Calculated properties

r2SCAN run on monoclinic Ca₃ScHf₂As₆ [C2/m, monoclinic] finished: n(Sc 3d) per atom summed over filled states = 1.7, n(Hf 5d) per atom summed over filled states = 2.7, n(As 4s) per atom summed over filled states = 1.7, arsenic 4s band centre (filled states only, Fermi level at zero) = -10.09 eV, n(As 4p) per atom summed over filled states = 4.3, arsenic 4p band centre (filled states only, Fermi level at zero) = -1.97 eV
r²SCAN+rVV10 run on C18H17FO4 [P-1] finished: n(C 2p) per atom summed over filled states = 2.7, occupied C 2p band center relative to the valence band maximum = -5.70 eV, n(H 1s) per atom summed over filled states = 0.7, occupied H 1s band center relative to the valence band maximum = -6.21 eV, n(O 2p) per atom summed over filled states = 4.3, occupied O 2p band center relative to the valence band maximum = -4.78 eV
r²SCAN+rVV10 run on monoclinic Ba₂MgIn₂As₄ [C2/m, monoclinic] finished: NN In–As separation = 2.58 angstrom, NN Mg–As separation = 2.81 angstrom, NN Ba–As separation = 3.37 angstrom
r2SCAN run on orthorhombic LaAuS₂ [Pbcm, orthorhombic] finished: single-crystal elastic constant C11 = 58.0 GPa, single-crystal elastic constant C12 = 29.7 GPa, single-crystal elastic constant C13 = 41.1 GPa, single-crystal elastic constant C22 = 102 GPa, single-crystal elastic constant C23 = 55.0 GPa, single-crystal elastic constant C33 = 105 GPa